adsorbed Mo(C6H6)2 on amorphous SiO2 at an OH coverage of 4.1 groups per nm², coverage 0.69 per nm², intact | r²SCAN+rVV10 (remark: this method missed its lab check; one small patch, and a learned potential made the glass; the surface is metastable, as it has a lower form) | adsorption energy (negative if bound) -1.07 eV
AlMe2Cl adsorbed on hydroxylated monoclinic ZrO2(-111), with 2.3 terminal OH, 2.3 bridging OH and 2.3 H2O per nm², coverage 0.75 per nm², intact | RPBE-D3//r²SCAN+rVV10 (remark: not checked against measurements; counts from the monomer, though the vapour can be largely dimers; a bond of the surface opens) | adsorption energy (negative if bound) -1.83 eV
atomic S adsorbed on hydroxylated monoclinic HfO2(-111), with 2.3 terminal OH and 2.3 bridging OH per nm², coverage 0.76 per nm² | ωB97M-V//r²SCAN+rVV10 (remark: not checked against measurements; a bond of the surface opens) | adsorption energy (negative if bound) -2.22 eV
Hf(NEtMe)4 adsorbed on β-Si3N4(0001) with 6.0 F and 6.0 NH per nm², coverage 0.67 per nm², intact | r²SCAN+rVV10 (remark: not checked against measurements) | adsorption energy (negative if bound) -0.77 eV
atomic Cl adsorbed on bare θ-TaN(0001), ending in Ta, coverage 1.12 per nm² | r²SCAN+rVV10 (remark: this method missed its lab check; the surface is metastable, as it has a lower form) | adsorption energy (negative if bound) -5.33 eV | adsorption energy referenced to half a gas-phase Cl2 molecule -4.02 eV
aniline adsorbed on amorphous Al2O3 with 7.2 F per nm², coverage 0.90 per nm², intact | r²SCAN+rVV10 (remark: not checked against measurements; one small patch, and a learned potential made the glass; the surface is metastable, as it has a lower form; a bond of the surface opens) | adsorption energy (negative if bound) -2.00 eV
cyclo[CH2CH2CH2CHCH]* on Ru(10-15) | optB88-vdW//rev-vdW-DF2 (remark: the same calculation in rev-vdW-DF2 missed its lab check) | adsorption energy E_ads (negative = bound) -1.91 eV | ΔE_f [CH4(g)/H2(g) reference] 2.89 eV
AlBr* on Al-terminated Al3Ti(110) | r²SCAN+rVV10//rev-vdW-DF2 (remark: the same calculation in rev-vdW-DF2 missed its lab check) | adsorption energy E_ads (negative = bound) -2.55 eV | formation energy relative to Al(s), HBr(g) and H2(g) -1.80 eV
CH3OH on Br-precovered Mo(110) (6.2 Br/nm²), 1.12 nm² cell | rev-vdW-DF2 (remark: this method missed its lab check on clean surfaces) | adsorption energy E_ads (negative = bound) -0.82 eV | E_ads − E_ads(clean surface), positive if weaker 0.02 eV
O2 on the bare InP(110) surface, coverage 0.68 per nm², intact | ωB97M-V//r²SCAN+rVV10 (remark: the same calculation in r2SCAN+rVV10 missed its lab check; a bond of the surface opens) | adsorption energy (negative if bound) -1.15 eV
SiH2I2* on the Si-terminated RhSi(011) surface (MnP structure type, axes b < a < c) | rev-vdW-DF2 (remark: this method missed its lab check; some starts fell apart, so it may be short-lived) | adsorption energy E_ads (negative = bound) -0.77 eV | E_form (ref. HI(g), SiH4(g), H2(g)) -2.11 eV
pyridine adsorbed on bare GaAs(110), coverage 0.74 per nm², intact | RPBE-D3//r²SCAN+rVV10 (remark: the same calculation in r2SCAN+rVV10 missed its lab check) | adsorption energy (negative if bound) -1.08 eV